| Compound | Symmetry | Functional | Remark | Result | lab value |
|---|---|---|---|---|---|
| ordered HgS0.6Te0.4 | Imm2 | PET-OMat-S (machine-learned potential) | - | isotropic shear modulus μ (Hill approximation) 14.22 GPa; aggregate Young's modulus Y (VRH) 38.15 GPa; Poisson's ratio (Voigt–Reuss–Hill average) 0.342; polycrystalline longitudinal elastic wave velocity v_l 2.839 km s⁻¹; polycrystalline transverse sound velocity 1.392 km s⁻¹; θ_D^el 148.7 K | - |
| Ta6AlSi | Pm-3 | MACE-MPA-0 (machine-learned potential) | - | isotropic shear modulus μ (Hill approximation) 98.95 GPa; aggregate Young's modulus Y (VRH) 255.9 GPa; elastic stiffness c11 361.2 GPa; elastic stiffness c12 128.4 GPa; elastic stiffness c44 88.77 GPa; Poisson's ratio (Voigt–Reuss–Hill average) 0.293 | - |
| Sn2Ge3S2Se3 | R3m | MACE-MPA-0 (machine-learned potential) | doubtful: the cell is unstable against strain in DFT | isotropic shear modulus μ (Hill approximation) 12.74 GPa; aggregate Young's modulus Y (VRH) 33.23 GPa; elastic stiffness c11 71.05 GPa; elastic stiffness c12 23.80 GPa; elastic stiffness c13 24.04 GPa; elastic stiffness c33 22.37 GPa | - |
| Hf2WSe4Te2 | P3m1 | rVV10 | - | isotropic shear modulus μ (Hill approximation) 22.55 GPa; aggregate Young's modulus Y (VRH) 55.60 GPa; elastic stiffness c11 92.87 GPa; elastic stiffness c12 18.04 GPa; elastic stiffness c13 15.25 GPa; elastic stiffness c33 46.25 GPa | - |
| ErScO2 | R-3m | SevenNet-l3i5 (machine-learned potential) | - | isotropic shear modulus μ (Hill approximation) 41.73 GPa; aggregate Young's modulus Y (VRH) 108.5 GPa; elastic stiffness c11 166.6 GPa; elastic stiffness c12 66.21 GPa; elastic stiffness c13 58.06 GPa; elastic stiffness c33 127.6 GPa | - |
| CsRbAg2S2 | P4mm | vdW-DF2 | - | isotropic shear modulus μ (Hill approximation) 8.11 GPa; aggregate Young's modulus Y (VRH) 21.80 GPa; elastic stiffness c11 34.29 GPa; elastic stiffness c12 18.06 GPa; elastic stiffness c13 18.53 GPa | - |
| MoGaB4 | P6/mmm | MACE-MPA-0 (machine-learned potential) | - | isotropic shear modulus μ (Hill approximation) 79.59 GPa; aggregate Young's modulus Y (VRH) 198.2 GPa; elastic stiffness c11 418.9 GPa; elastic stiffness c12 89.61 GPa; elastic stiffness c13 35.51 GPa; elastic stiffness c33 155.7 GPa | - |
| ordered AlP0.5As0.5 | Pmn21 | PBEsol | - | isotropic shear modulus μ (Hill approximation) 42.57 GPa; aggregate Young's modulus Y (VRH) 108.3 GPa; Poisson's ratio (Voigt–Reuss–Hill average) 0.272; empirically predicted hardness H_V 6.428 GPa; polycrystalline longitudinal elastic wave velocity v_l 6.656 km s⁻¹ | - |
| Ca2Ni3P4 | P-4m2 | PET-OMat-S (machine-learned potential) | - | isotropic shear modulus μ (Hill approximation) 66.80 GPa; aggregate Young's modulus Y (VRH) 165.6 GPa; elastic stiffness c11 190.6 GPa; elastic stiffness c12 54.84 GPa; elastic stiffness c13 67.01 GPa; elastic stiffness c33 193.3 GPa | - |
| SnZrCl6 | R-3 | LDA | - | isotropic shear modulus μ (Hill approximation) 12.38 GPa; aggregate Young's modulus Y (VRH) 32.18 GPa; elastic stiffness c11 43.56 GPa; elastic stiffness c12 16.07 GPa; elastic stiffness c13 20.23 GPa | - |
| SrAgZnSi2 | I-4m2 | SevenNet-l3i5 (machine-learned potential) | - | isotropic shear modulus μ (Hill approximation) 25.66 GPa; aggregate Young's modulus Y (VRH) 68.07 GPa; elastic stiffness c11 95.88 GPa; elastic stiffness c12 35.48 GPa; elastic stiffness c13 55.28 GPa; elastic stiffness c33 114.4 GPa | - |
| Cu2GeSSe2 | Cmc21 | PBEsol | - | isotropic shear modulus μ (Hill approximation) 30.79 GPa; aggregate Young's modulus Y (VRH) 81.14 GPa; Poisson's ratio (Voigt–Reuss–Hill average) 0.318; polycrystalline longitudinal elastic wave velocity v_l 4.622 km s⁻¹; polycrystalline transverse sound velocity 2.389 km s⁻¹; θ_D^el 293.4 K | - |
| MgAu2Se4 | I41/a | PBEsol | - | isotropic shear modulus μ (Hill approximation) 23.28 GPa; aggregate Young's modulus Y (VRH) 62.04 GPa; elastic stiffness c11 88.09 GPa; elastic stiffness c12 38.32 GPa; elastic stiffness c13 47.91 GPa | - |
| BaCoAsO6 | P312 | MACE-MPA-0+D3(BJ) (machine-learned potential) | - | isotropic shear modulus μ (Hill approximation) 33.68 GPa; aggregate Young's modulus Y (VRH) 89.62 GPa; elastic stiffness c11 168.0 GPa; elastic stiffness c12 82.70 GPa; elastic stiffness c13 50.69 GPa; elastic stiffness c33 114.8 GPa | - |
| half-Heusler LaPdBi | - | r2SCAN | - | isotropic shear modulus μ (Hill approximation) 34.90 GPa; aggregate Young's modulus Y (VRH) 90.89 GPa; elastic stiffness c11 134.4 GPa; elastic stiffness c12 47.66 GPa; elastic stiffness c44 30.16 GPa | Young's modulus 83 GPa (half-Heusler, polycrystal, PEM) |
| InAl4AsPSb3 | Cm | PET-OMat-S (machine-learned potential) | - | isotropic shear modulus μ (Hill approximation) 29.33 GPa; aggregate Young's modulus Y (VRH) 74.40 GPa; highest Gamma-point phonon wavenumber of the calculated cell 386.9 1/cm; mixing energy relative to InAl4As2Sb3 and InAl4P2Sb3 in the Cm structure 0.520 meV atom⁻¹; Poisson's ratio (Voigt–Reuss–Hill average) 0.268; empirically predicted hardness H_V 4.429 GPa | - |